{"compound": "MgCuGaSe3", "space_group": "Cm", "method": "DFT-r2SCAN", "remark": "doubtful", "harmonic mean of the directional hole effective masses [m0]": 0.811}
{"compound": "Mg2GaBiO6", "space_group": "R3, #146", "method": "DFT-PBEsol", "harmonic mean of the directional hole effective masses [m0]": 1.957, "arithmetic mean of the Voigt and Reuss shear moduli [GPa]": 78.99, "E_VRH [GPa]": 202.3, "elastic constant C11 [GPa]": 273.8, "elastic constant C12 [GPa]": 112.3}
{"compound": "NaAgCdGeSe4", "space_group": "I-4, #82", "method": "r²SCAN+D3(BJ)-ATM", "remark": "doubtful", "harmonic mean of the directional hole effective masses [m0]": 0.379}
{"compound": "Cs3RbNi2O4", "space_group": "Amm2, #38", "method": "DFT-PBEsol", "remark": "doubtful", "harmonic mean of the directional hole effective masses [m0]": 2.324}
{"compound": "CaSnAs2", "space_group": "I-42d, #122", "method": "vdW-DF-cx", "remark": "doubtful: it relaxed to a cell whose proportions differ from the given one's by over 8%", "harmonic mean of the directional hole effective masses [m0]": 0.185}
{"compound": "LaY2O4I", "space_group": "P4/mmm, #123", "method": "DFT-PBEsol", "remark": "doubtful", "harmonic mean of the directional hole effective masses [m0]": 1.466}
{"compound": "BaHBrCl", "space_group": "Pm", "method": "N12", "remark": "doubtful", "harmonic mean of the directional hole effective masses [m0]": 1.161}
{"compound": "CsRbLi2Te2", "space_group": "P4mm, #99", "method": "r²SCAN+D3(BJ)-ATM", "harmonic mean of the directional hole effective masses [m0]": 0.781}